First-principles data

| Compound | Theory | Remark | Result | experiment |
|---|---|---|---|---|
| InS(010) (Pnnm)/Sr2NI(0001) (R-3m) heterojunction, fit 2 | r2SCAN+rVV10 with HSE06 band edges | - | band offset VBM(InS) − VBM(Sr2NI) -1.18 eV; band offset CBM(InS) − CBM(Sr2NI) -2.09 eV | - |
| ZrMo2O8(001) (C2/c)/BaMgF4(010) (Cmc21) heterojunction | r2SCAN+rVV10 with HSE06 band edges | - | band offset VBM(ZrMo2O8) − VBM(BaMgF4) 1.56 eV; band offset CBM(ZrMo2O8) − CBM(BaMgF4) -3.57 eV | - |
| Y2SiO5(10-1) (C2/c)/Ge(111) (Fd-3m) heterojunction | r2SCAN+rVV10 with HSE06 band edges | - | band offset VBM(Y2SiO5) − VBM(Ge) -3.49 eV; band offset CBM(Y2SiO5) − CBM(Ge) 2.40 eV | - |
| Tb2O2Te(103) (I4/mmm)/BaSnO3(110) (Pm-3m) heterojunction | r2SCAN+rVV10 with HSE06 band edges | 4f levels left out | band offset VBM(Tb2O2Te) − VBM(BaSnO3) 2.51 eV; band offset CBM(Tb2O2Te) − CBM(BaSnO3) 1.69 eV | - |
| BaTe(100) (Fm-3m)/MgWO4(110) (P2/c) heterojunction | r2SCAN+rVV10 with HSE06 band edges | - | band offset VBM(BaTe) − VBM(MgWO4) 3.60 eV; band offset CBM(BaTe) − CBM(MgWO4) 0.827 eV | - |
| BeO(10-10) (P63mc)/TiO2(110) (P42/mnm) heterojunction, fit 2 | r2SCAN+rVV10 with HSE06 band edges | - | band offset VBM(BeO) − VBM(TiO2) 0.597 eV; band offset CBM(BeO) − CBM(TiO2) 6.82 eV | - |
| HfZrO4(101) (P-1) [baddeleyite (-101)]/RuIn3(101) (P42/mnm) heterojunction, fit 4 | r2SCAN+rVV10 with HSE06 band edges | - | band offset VBM(HfZrO4) − VBM(RuIn3) -3.47 eV; band offset CBM(HfZrO4) − CBM(RuIn3) 1.34 eV | - |
| LiRhO2(10-14) (R-3m)/SrF2(110) (Fm-3m) heterojunction | r2SCAN+rVV10 with HSE06 band edges | - | band offset VBM(LiRhO2) − VBM(SrF2) 4.32 eV; band offset CBM(LiRhO2) − CBM(SrF2) -1.37 eV | - |
| P-4m2 AlInAs2(112) [zincblende (110)] on C2/c Al2Ge2O7(110) | r2SCAN+rVV10 with HSE06 band edges | - | band offset VBM(AlInAs2) − VBM(Al2Ge2O7) 3.42 eV; band offset CBM(AlInAs2) − CBM(Al2Ge2O7) -0.836 eV | - |
| BaS(100) (Fm-3m)/La2Si2O7(100) (P21/c) heterojunction | r2SCAN+rVV10 with HSE06 band edges | - | band offset VBM(BaS) − VBM(La2Si2O7) 1.97 eV; band offset CBM(BaS) − CBM(La2Si2O7) -1.91 eV | - |
| SrMoO4(112) (I41/a)/Ca4Sb2O(001) (I4/mmm) heterojunction | r2SCAN+rVV10 with HSE06 band edges | - | band offset VBM(SrMoO4) − VBM(Ca4Sb2O) -4.15 eV; band offset CBM(SrMoO4) − CBM(Ca4Sb2O) -0.335 eV | - |
| P-3m1 SrMg2Bi2(10-11) on I-42m Zr3GeO8(103) | r2SCAN+rVV10 with HSE06 band edges | - | band offset VBM(SrMg2Bi2) − VBM(Zr3GeO8) 4.04 eV; band offset CBM(SrMg2Bi2) − CBM(Zr3GeO8) -1.11 eV | - |
| CaNb2O6(100) (Pbcn)/Si(110) (Fd-3m) heterojunction, fit 2 | r2SCAN+rVV10 with HSE06 band edges | - | band offset VBM(CaNb2O6) − VBM(Si) -1.11 eV; band offset CBM(CaNb2O6) − CBM(Si) 3.05 eV | - |
| AgScSe2(0001) (P-3m1)/SrMg2As2(0001) (P-3m1) heterojunction, fit 2 | r2SCAN+rVV10 with HSE06 band edges | - | band offset VBM(AgScSe2) − VBM(SrMg2As2) 0.0318 eV; band offset CBM(AgScSe2) − CBM(SrMg2As2) -0.476 eV | - |
| ZnTiO3(10-14) (R-3)/SrO(100) (Fm-3m) heterojunction, fit 2 | r2SCAN+rVV10 with HSE06 band edges | - | band offset VBM(ZnTiO3) − VBM(SrO) -2.21 eV; band offset CBM(ZnTiO3) − CBM(SrO) -2.22 eV | - |
| Ba5Nb4O15(0001) (P-3m1)/TiS2(0001) (P-3m1) heterojunction | r2SCAN+rVV10 with HSE06 band edges | - | band offset VBM(Ba5Nb4O15) − VBM(TiS2) -0.646 eV; band offset CBM(Ba5Nb4O15) − CBM(TiS2) 2.84 eV | - |
| Ba2PbO4(112) (I4/mmm)/ZrO2(111) (Fm-3m) heterojunction, fit 2 | r2SCAN+rVV10 with HSE06 band edges | - | band offset VBM(Ba2PbO4) − VBM(ZrO2) 0.535 eV; band offset CBM(Ba2PbO4) − CBM(ZrO2) -2.05 eV | - |
| P-31m InSiTe3(0001) on P-3m1 CaZn2P2(0001) | r2SCAN+rVV10 with HSE06 band edges | - | band offset VBM(InSiTe3) − VBM(CaZn2P2) -0.677 eV; band offset CBM(InSiTe3) − CBM(CaZn2P2) -1.30 eV | - |
| MgF2(110) (P42/mnm)/Si(111) (Fd-3m) heterojunction, fit 3 | r2SCAN+rVV10 with HSE06 band edges | - | band offset VBM(MgF2) − VBM(Si) -6.41 eV; band offset CBM(MgF2) − CBM(Si) 2.11 eV | - |
| I4/mmm Sr4P2O(001) on Fm-3m CaO(100) | r2SCAN+rVV10 with HSE06 band edges | - | band offset VBM(Sr4P2O) − VBM(CaO) 2.49 eV; band offset CBM(Sr4P2O) − CBM(CaO) -0.915 eV | - |
| BaSe(100) (Fm-3m)/Si(111) (Fd-3m) heterojunction | r2SCAN+rVV10 with HSE06 band edges | - | band offset VBM(BaSe) − VBM(Si) -1.66 eV; band offset CBM(BaSe) − CBM(Si) -0.108 eV | - |
| BaZrO3(100) (Pm-3m)/KHgF3(100) (Pm-3m) heterojunction | r2SCAN+rVV10 with HSE06 band edges | - | band offset VBM(BaZrO3) − VBM(KHgF3) 0.303 eV; band offset CBM(BaZrO3) − CBM(KHgF3) 2.81 eV | - |
| SrMnO3(100) (Pm-3m)/SrTiO3(100) (Pm-3m) heterojunction | r2SCAN+rVV10 with HSE06 band edges | - | band offset VBM(SrMnO3) − VBM(SrTiO3) 0.0553 eV; band offset CBM(SrMnO3) − CBM(SrTiO3) -1.33 eV | - |
| Pm-3m SrTiO3(110) on F-43m GaN(110) | r2SCAN+rVV10 with HSE06 band edges | - | band offset VBM(SrTiO3) − VBM(GaN) -1.36 eV; band offset CBM(SrTiO3) − CBM(GaN) -1.03 eV | the interface of GaN with SrTiO3: valence band offset = 0.1 eV (GaN's edge is the higher, MBE film, XPS), conduction band offset = 0.2 eV (GaN's edge is the higher, MBE film, XPS) |
| Fm-3m Na2Te(111) on R-3c LaAlO3(0001) | r2SCAN+rVV10 with HSE06 band edges | - | band offset VBM(Na2Te) − VBM(LaAlO3) 2.69 eV; band offset CBM(Na2Te) − CBM(LaAlO3) 0.161 eV | - |
| AgScO2(01-12) (R-3m)/SiO2(001) (I-42d) heterojunction, fit 2 | r2SCAN+rVV10 with HSE06 band edges | - | band offset VBM(AgScO2) − VBM(SiO2) 2.25 eV; band offset CBM(AgScO2) − CBM(SiO2) -2.05 eV | - |
| La2Hf2O7(110) (Fd-3m)/SrTiO3(110) (Pm-3m) heterojunction | r2SCAN+rVV10 with HSE06 band edges | - | band offset VBM(La2Hf2O7) − VBM(SrTiO3) -0.160 eV; band offset CBM(La2Hf2O7) − CBM(SrTiO3) 2.41 eV | - |
| SrBi2Ta2O9(100) (Cmc21)/Ag2ZnSnS4(001) (I-42m) heterojunction | r2SCAN+rVV10 with HSE06 band edges | - | band offset VBM(SrBi2Ta2O9) − VBM(Ag2ZnSnS4) -2.63 eV; band offset CBM(SrBi2Ta2O9) − CBM(Ag2ZnSnS4) -0.221 eV | - |
| Cu2ZnGeSe4(001) (I-42m)/SrTiO3(100) (Pm-3m) heterojunction | r2SCAN+rVV10 with HSE06 band edges | - | band offset VBM(Cu2ZnGeSe4) − VBM(SrTiO3) 1.81 eV; band offset CBM(Cu2ZnGeSe4) − CBM(SrTiO3) -0.734 eV | - |
| F-43m ZnS(110) on I-42d CuGaS2(110) | r2SCAN+rVV10 with HSE06 band edges | - | band offset VBM(ZnS) − VBM(CuGaS2) -0.915 eV; band offset CBM(ZnS) − CBM(CuGaS2) 0.306 eV | - |
| MoS2(0001) (P63/mmc)/CdSnP2(110) (I-42d) heterojunction | r2SCAN+rVV10 with HSE06 band edges | - | band offset VBM(MoS2) − VBM(CdSnP2) -0.0787 eV; band offset CBM(MoS2) − CBM(CdSnP2) 0.169 eV | - |
| P4/nmm WO3(001) on Pm-3m SrMnO3(100) | r2SCAN+rVV10 with HSE06 band edges | - | band offset VBM(WO3) − VBM(SrMnO3) -0.572 eV; band offset CBM(WO3) − CBM(SrMnO3) -0.859 eV | - |